Computed values

| Compound | Symmetry | Case | Method | Remark | net magnetization [μB per atom] | expt. |
|---|---|---|---|---|---|---|
| GaDyH4F2 | I4/mmm, No. 139 | - | EV93 | - | 0.61 | - |
| Pb5CoGd | P4/mmm, No. 123 | - | HISS | - | 1.28 | - |
| FeSc2CaO6 | R-3, No. 148 | - | AM05+U+SOC | - | 0.40 | - |
| MoCdF6 | R-3, No. 148 | -0.8% equibiaxial strain in (0001) | r²SCAN | - | 0.25 | - |
| CoRu3 | Immm, No. 71 | at the lattice parameters of Fe3Co | GGA-PBEsol | - | 0.24 | - |
| CoIr | P3m1 | - | optB88-vdW | - | 0.76 | - |
| Mn4Co2GaSi | P-4m2 | +2.4% biaxial strain in the (001) plane, other dimensions held | r²SCAN | doubtful: the run may have ended in a false, metastable or unconverged electronic or spin state | 1.93 | - |
| gamma′-Ni3Al | Pm-3m | -1% biaxial strain in the (001) plane | AM05 | - | 0.17 | unstrained Ni3Al (Pm-3m): saturation moment per atom 0.0563 μB (magnetization measurement) |
| MnCsCl3 | Pm-3m, No. 221 | biaxially strained by +3% in the (001) plane, cell otherwise fixed | r²SCAN | - | 0.00 | - |
| NiCoFeMn | Pmmm, No. 47 | at 3 gigapascals | GGA-PBEsol | - | 0.00 | NiCoFeMn (fcc, Fm-3m) at ambient pressure: saturation moment per atom 0.19 μB (as-cast, not at 0 K) |
| Mn6S4SeTe | Cm, No. 8 | uniaxially strained by +1.5% along [001] | HSE | not the ground state | 2.50 | - |
| Co4Cr | I4/m, No. 87 | - | r²SCAN | doubtful | 0.89 | - |
| U3O8 | Cmmm, No. 65 | - | WC | - | 0.18 | - |
| double perovskite RuLa2LiO6 | - | -1.2% equibiaxial strain in (001) | GGA-PBEsol | - | 0.30 | - |
| Al5CoPt4 | P4/mmm, No. 123 | applied [001]–[100] shear of +3% | r²SCAN | - | 0.09 | - |
| HMnOBr | Cmc21, No. 36 | - | GGA-PBEsol | - | 0.00 | - |